DFT results

formula, symmetry, case, method, maximum distance from Hf to its first-shell neighbors [angstrom], lattice strain perpendicular to the (100) planes [%]
Ti2ZrHfO8, "C2/m, no. 12", -0.5% (100) biaxial strain, r2SCAN, 2.090, 0.617